Calculated properties

According to DFT (r2SCAN), N on O's site with added F near the interface of amorphous SiO2 on amorphous InGaZnO4 (model 2) (3.5 Å into the amorphous InGaZnO4 from interface 1) (remark: one site in one model; one charge is only metastable; the glass itself may hold the carrier; includes a wider rearrangement of the stack; the same calculation in HSE06 missed its lab check) has a thermodynamic transition level ε(+1/0) relative to the valence band maximum of amorphous InGaZnO4 of 1.72 eV and a thermodynamic transition level ε(0/-1) relative to the valence band maximum of amorphous InGaZnO4 of 1.61 eV. At the hybrid DFT (HSE06) level, O interstitial near the amorphous Al2O3/amorphous InGaZnO4 interface (2.3 Å into the amorphous InGaZnO4 from interface 1, bonded to 2 O at charge +2, bonded to 2 Ga + 1 Zn at charge -2) (remark: one site in one model; a metastable level; includes a wider rearrangement of the stack; the defect moves or rebonds away from this site; not converged with the cell's size; this method missed its lab check) shows a thermodynamic transition level ε(-1/-2) relative to the valence band maximum of amorphous InGaZnO4 of 1.52 eV, a separation between the amorphous InGaZnO4 conduction-band edge and the -1/-2 trap level, EC − Et of 1.11 eV, a thermodynamic transition level ε(-1/-2) relative to the valence band maximum of amorphous Al2O3 of 1.10 eV and a separation between the amorphous Al2O3 conduction-band edge and the -1/-2 trap level, EC − Et of 4.33 eV. At the TASK level, an O vacancy with added 2 H near the interface of amorphous HfO2 on amorphous InGaZnO4 (0.0 Å into the amorphous HfO2 from interface 1) (remark: one site in one model; a metastable level in HSE06; the glass itself may hold the carrier; the passivant doesn't stay bonded at the defect; the defect moves or rebonds away from this site; includes a wider rearrangement of the stack; the same calculation in HSE06 missed its lab check) shows a thermodynamic transition level ε(+3/+2) relative to the valence band maximum of amorphous InGaZnO4 of 2.21 eV.